Simulation summary

| Crystal | Symmetry | Case | Theory | Remark | Result |
|---|---|---|---|---|---|
| aqueous cleavage of the Si-H bond of SiH-H on an edge of a ten-atom cage cut from silicon and capped with H, as on a (100) face (a cluster model of silicon) by HF with H3O⁺ | - | 3 more waters included explicitly, 1 mol dm⁻³ etchant with its components already associated, proceeds directly with no adduct | LC-ωPBE-D3(BJ)/SMD//B3LYP-D4 | this method missed its lab check | Gibbs free energy barrier at 25 °C (largest rise from the reactants or any preceding minimum) 100.4 kJ mol⁻¹; decadic logarithm of the Eyring–Polanyi rate per bond in s⁻¹ at 25 °C with the pre-formed etchant complex at 1 mol dm⁻³ -4.8 |
| the reaction Al(C2H5)I2* → AlI2* + C2H5* on Al/Cu-terminated θ-CuAl2(101) | - | - | harmonic transition-state theory on rev-vdW-DF2 | this method missed its lab check on barriers | log10(kf/s⁻¹) at 200 °C 5.2; log10(kf/s⁻¹) at 300 °C 6.3; log10(kf/s⁻¹) at 400 °C 7.1; log10 kb (s⁻¹ per site, unit coverages) at 300 °C 9.1; log10 of the reactive sticking coefficient at 300 °C 0.0 |
| reaction RuCp2* → Ru(Cp)* + (Cp)* on Ru(0001) precovered with 3.8 CO per nm² | - | A = 1.59 nm² | r²SCAN+rVV10//rev-vdW-DF2 | the same calculation in rev-vdW-DF2 missed its lab check on clean surfaces' barriers; the saddle is mainly another motion than the bond's breaking; the clean surface's value is doubtful | ETS(covered) − ETS(clean), both relative to the gas phase -0.25 eV |
| GaN(0001) with three F for every four top Ga atoms | - | recoil ejection of Ga from the surface, outward normal recoil of Ga (3 Ga-N, 2 Ga-F surface bonds, depth 1.78 Å below the top atom), cell area 1.05 nm², 0 K | RPBE on r²SCAN geometries | not checked against measurements | energy required to fully detach neutral Ga without re-optimisation of any atomic positions 9.21 eV |
| a 6-layer stack of WS2 in AbA BcB AbA CaC BcB CaC stacking | - | sites lettered from the bottom, anions in capitals | rev-vdW-DF2 with spin-orbit coupling | not checked against measurements | wavefunction weight on layer 5 from the bottom at the conduction band edge Ec 44 %; wavefunction weight on layer 6 from the bottom at the conduction band edge Ec 14 % |
| F-terminated m-HfO2(-111) (18.3 F nm⁻²) | - | etch step *HfF4 + *O + HF(g) + H2O(g) → *HfF4-F + *O-H + H2O(g) (HF splitting its H-F bond over HfF4 and O, with H2O as the proton's relay), site with one Hf atom initially bonded to three O (1.96, 1.98, 2.22 Å) and four F (2.01, 2.05, 2.14, 2.34 Å), 1.31 nm² surface cell | rev-vdW-DF2//r²SCAN+rVV10 | not checked against measurements; an adsorbed atom ends beneath the surface; other bonds change too; the surface is metastable, as it has a lower form | overall reaction energy at the most favorable site found, separated reactants to separated products -0.17 eV |
| 2×1-reconstructed (100) face of germanium with one hydrogen atom chemisorbed on every dimer atom | - | band of the N-C stretch of CH2 bonded to C and N (mixed with the N-C stretch of CH3 bonded to N; the higher in wavenumber of 2 such; one mode per cell) at the reacting site after the step Ge-H* + Hf(NEtMe)4 → Ge-NEtMe* + HfH(NEtMe)3, simulation cell of 1.3 nm² | rev-vdW-DF2 | the product may have lower forms | mean bond length ⟨r⟩ of the stretching bonds 1.464 angstrom |
| (101) surface of α-cristobalite SiO2 with a single-silanol density of 4.9 nm⁻² | - | W atom (in CH3Cl3W; bonded to C and 3 Cl, and to O of the surface) of the adsorbed product of the step O-WCl4* + AlMe3 → O-WMeCl3* + AlMe2Cl (earlier: WCl5 binds at O-H and loses Cl as HCl), coverage = 0.61/nm2 | PBEsol ΔSCF on r²SCAN+rVV10 geometries | its lab check passed, but had no case like this; its calibration, in a metal, may not carry over; the product may have lower forms; about the mean of a spin-split line; less sure for a transition metal in a compound | BE(W 4f7/2) relative to E_vac of the surface prior to adsorption (single-line experimental calibration) 40.08 eV |
| Ni in place of one Ti atom 2.8 Å below the Si/Ti-terminated C54-TiSi2(131) surface | - | axes a < b < c | rev-vdW-DF2 | this method missed its lab check on pure metals | substitutional defect formation energy E_f (μ_Ni from ferromagnetic bulk Ni, μ_Ti from bulk Ti) 1.91 eV; energy change on moving the impurity to this site from an equivalent site 4.6 Å below the surface 0.15 eV |
| reaction MoCl4* → MoCl3* + Cl* on Si-terminated Mo3Si(110) precovered with 7.4 Cl per nm² | - | A = 1.35 nm² | r²SCAN+rVV10//rev-vdW-DF2 | the same calculation in rev-vdW-DF2 missed its lab check on clean surfaces' barriers; the layer rearranges into a higher form than its reference, and a lower one may exist | ETS − EIS, with the adsorbed reactant as initial state 0.27 eV; ETS(covered) − ETS(clean), both relative to the gas phase 2.78 eV |
| bare (111)-oriented gold surface | - | ordered monolayer of the amine C8H19N (R-NH2 → RNH2*, R = octyl), 5.49 × 10¹⁴ molecules/cm², 2 per cell | BEEF-vdW on rev-vdW-DF2 geometries | this kind of calculation missed its lab check; such changes were mostly too negative; without the herringbone reconstruction; not every molecule is bonded to the surface | coating-induced work function change -2.03 eV |
| amorphous Si3N4 with 4.3 F and 4.3 NH per nm² | - | C atom (in CO; bonded to O, and to N and Si of the surface) of reacted CO (inserted into a surface Si-N bond), coverage 0.86 per nm² | r²SCAN on r²SCAN+rVV10 geometries | one small patch, and a learned potential made the glass; the surface is metastable, as it has a lower form; other products may be lower; less sure, as electrons probably drifted into a level that the hole pulls down | Q_Bader of C (final state, incl. core-hole charge) 0.02 e; screening electrons gained by the adsorbate with the core hole (Bader count, which overstates charge transfer) 1.02 |
| bare WC(0001), ending in W | - | ordered monolayer of the carboxylic acid C19H38O2 (R-COOH → RCOO* + ½ H2, R = octadecyl), 3.9 molecules per nm², 2 per cell | r²SCAN+rVV10 on rev-vdW-DF2 geometries | this kind of calculation missed its lab check; such changes were mostly too negative; a carboxylate has bent over, and binds through its carbon too | coating-induced work function change -1.55 eV |
| amorphous mixed oxide of indium, gallium and zinc in the atomic proportions 1:3:6 | - | Zn atom (with a share of the trapped electrons; neighbours O at 1.97, 2.09 and 2.21 Å; nearest metal Ga at 2.55 Å; 1.3 Å from the defect) at an O vacancy with one H 2.5 Å away (charge -1; as H on metal; the missing O was bonded to 1 Ga and 2 Zn; the metals nearest to the vacant site are Zn at 1.3 Å, Ga at 1.7 Å, Ga at 2.8 Å, Zn at 2.9 Å and Zn at 3.4 Å) | r2SCAN | not checked against measurements; a learned potential made the glass; metals trap two of the electrons, and in HSE06 such forms are almost never as stable as charge +1; without the cell's charged background, about 0.2 eV higher per unit of positive charge; with the core hole its sign may differ | initial-state Zn 1s binding energy relative to the average for zinc in the defect-free film 0.65 eV; defect-induced initial-state shift in the Zn 1s binding energy of the same atom 0.92 eV |
| cubic AlSb | F-43m | interstitial copper at an intrinsic stacking fault on the (111) plane, q = +1 | PBEsol on rescaled r²SCAN geometries (VASP) | not checked against measurements; uncertain by about 0.005 eV from the potential step across the fault | minimum segregation energy over sites in the planar fault, for the side of the polar fault on which the defect has the lower energy, negative if bound to the fault -0.066 eV |
| HfSiO4 | I41/amd | Co on Hf's site, charge -3, spin 1, about C2v symmetry, nucleus: Si with 4 O at 1.60 to 1.64 Å, 3.48 Å from the atom with the most spin, mean of 2 alike | HSE06 | the isotropic part lacks core polarization | ²⁹Si isotropic hf coupling (Axx + Ayy + Azz)/3 -1.63 MHz; anisotropic ²⁹Si hyperfine constant b (A∥ = a + 2b) -0.39 MHz |
| bare (111)-oriented iridium surface | - | Br atom (bonded to Ti) of intact adsorbed TiBr4, coverage = 0.98/nm2 | r²SCAN ΔSCF on r²SCAN+rVV10 geometries | its lab check passed, but had no case like this | Br 3d5/2 BE (vs. EF, one-point calibration to experiment) 68.08 eV |
| O interstitial near the amorphous HfO2/amorphous Al2O3 interface | - | at a depth of 4.9 Å in amorphous Al2O3 from interface 1, bonded to 2 Al + 1 O for q = 0 and to 3 Al for q = -2 | TASK | one site in one model; the defect moves or rebonds away from this site; not converged with the cell's size; its depth differs with its charge; the same calculation in HSE06 missed its lab check | U_eff (q = -1) -0.44 eV |
| monoclinic Al7BN8 | Cm | interstitial Ti (Ti_i), chemically ordered alloy | HSE06 | a lower state may be missing; less sure for a partly filled d or f shell; the host's gap may be too narrow; this method missed its lab check | transition level ε(0/−2) measured from the VBM 3.63 eV; transition level ε(0/−2) measured down from the CBM 1.42 eV |
| cubic gallium(III) arsenide | - | Ga-site Tc, minimum-energy configuration at every charge state | DD-r²SCAN | - | elastic dipole P at charge 0, with Pij = P δij (positive for expansion of the host) -0.7 eV |
| F-terminated Si(110) (one F per surface Si atom) | - | etch step (*Si)(*SiF)2SiF + NH3(g) → (*Si)(*SiF)2Si(NH2) + HF(g) (NH3 replacing F), in-plane cell area of 1.25 nm² | r²SCAN+rVV10 | its k-points omit Γ, so the gap may be too wide | pre-reaction highest occupied energy level of the slab with respect to vacuum -7.01 eV; pre-reaction lowest unoccupied energy level of the slab with respect to vacuum -5.02 eV; vacuum-referenced energy of the slab's highest occupied state after reaction and desorption of any volatile product -6.73 eV; vacuum-referenced energy of the slab's lowest unoccupied state after reaction and desorption of any volatile product -4.72 eV |
| reaction of the OH⁻ anion with Al(NH2)2(NH3)–NHAl(NH2)2(NH3) (model compound for AlN) that cleaves the Al–N linkage in water | - | hydrolytic pathway, 1 M etchant, 3 added explicit waters | LC-ωPBE-D3(BJ)/SMD//B3LYP-D4 | this method missed its lab check; a structure keeps a stray imaginary mode; includes the metal's uptake of water; the metal may hold too few waters; forms with a further bridge, which can be much lower, were left out | Gibbs energy change ΔG for forming the prereaction complex from the separated reactants at 25 °C -121.8 kJ mol⁻¹ |
| baddeleyite (ZrO2) | - | Sr on the Zr site neighboring Si on the Zr site (Sr_Zr–Si_Zr), charge -1, spin 1/2, about C1 symmetry, nucleus: Si with 4 O at 1.62 to 1.69 Å, part of the defect, 3.07 Å from the atom with the most spin | r²SCAN on HSE06 geometries | this charge is never the stable one | N↑ − N↓ in the atom's Voronoi cell -0.002 electrons |
| gas-phase reaction between Pt(CH3)2(CO)2 and SiCl2 yielding the insertion product Pt(SiCl2CH3)(CH3)(CO)2 | - | - | ωB97X-D3(BJ) | - | Pt···C separation in the product after cleavage of this bond 3.61 angstrom; Mayer's bond order for the ruptured platinum-carbon bond in the reaction product 0.00; Pt-Si distance in the product (new bond) 2.35 angstrom; Mayer bond order of the product's new platinum–silicon bond 0.83; Si-C distance in the product (new bond) 1.86 angstrom; Mayer bond order of the product's new silicon–carbon bond 1.17 |
| amorphous In-Ga-Zn oxide (In:Ga:Zn = 1:1:2) | - | Ga atom (neighbours O at 1.83, 1.84 and 1.84 Å; H at 1.63 Å; nearest metal Zn at 3.10 Å; 1.63 Å from the defect) at an O vacancy holding one H (charge +1; as H on metal; the missing O was bonded to 2 Ga and 1 Zn; nearest metals Ga at 1.8 Å, Zn at 2.2 Å, Ga at 2.9 Å, Zn at 3.1 Å and Zn at 3.2 Å) | r2SCAN | such values missed their lab check; a learned potential made the glass; includes a lasting rearrangement of the glass | gallium-71 quadrupolar coupling C_Q 6.4 MHz; EFG tensor asymmetry 0.19 |
| bare Pt(111) facet | - | reaction AlHMe2 → AlMe2* + H* (dissociative adsorption), surface supercell of 1.07 nm² | RPBE//r²SCAN+rVV10 | not checked against measurements; its electronic state is in doubt; other bonds change too | reaction energy ΔE, separated reactants → product -2.35 eV |
| a-Ga-Zn-O (cation ratio Ga:Zn = 1:2) | - | Ga atom (bonded to 4 O at 1.83 to 1.95 Å), quenched structure 7, no defects | LAK on r²SCAN geometries | such values missed their lab check; a learned potential made the glass; the sign means little, as η is near 1 | gallium-71 quadrupolar coupling C_Q -12.4 MHz |
| hydroxylated α-Al2O3(1-102), with 4.1 terminal OH and 4.1 bridging OH per nm² | - | Hf atom (bonded to 4 Cl, and to 3 O of the surface) of intact adsorbed HfCl4, coverage 0.82 per nm² | PBEsol ΔSCF on r²SCAN+rVV10 geometries | not checked against measurements; a bond of the surface opens; less sure for a transition metal in a compound | Hf 4f7/2 BE shift from Hf with 4 bonded Cl neighbors in HfCl4 vapor -2.28 eV |
| hexagonal Re | P63/mmc | substitutional K (K_Re) | RPBE on r²SCAN geometries | not checked against measurements; may not be converged with the cell's size | heat of solution of K from bulk potassium 7.97 eV |
| reaction of adsorbed HfBr4 with adsorbed SiH3 to adsorbed HfBr3 and adsorbed SiH3Br on Si-terminated HfSi(210) (axes b < c < a) | - | - | harmonic transition-state theory on rev-vdW-DF2 | this method missed its lab check on barriers; close to its periodic image, so may depend on the cell's size | log10 kb (s⁻¹ per site, unit coverages) at 300 °C 2.7 |
| amorphous mixed oxide of indium, gallium and zinc in the atomic proportions 3:1:2 | - | Ga atom (bonded to 4 O; 3.68 Å from the defect) at an O vacancy (charge 0; the missing O was bonded to 1 In and 2 Zn; nearest metals Zn at 1.7 Å, Zn at 1.8 Å, In at 1.8 Å, In at 3.2 Å and Ga at 3.5 Å) | HSE06 on r²SCAN geometries | such values missed their lab check; a learned potential made the glass | gallium-71 quadrupolar coupling C_Q 10.2 MHz |
| tetragonal Pt2Si | I4/mmm | (001) cleavage, split across an interplanar gap of 1.49 Å, exposing silicon on one face and platinum on the opposite face | r2SCAN | - | unrelaxed E_sep (opening δ = 0.15 Å) 0.115 J/m2; unrelaxed E_sep (opening δ = 0.3 Å) 0.397 J/m2; unrelaxed E_sep (opening δ = 0.45 Å) 0.768 J/m2; unrelaxed E_sep (opening δ = 0.6 Å) 1.173 J/m2; unrelaxed E_sep (opening δ = 0.8 Å) 1.706 J/m2; unrelaxed E_sep (opening δ = 1.05 Å) 2.291 J/m2 |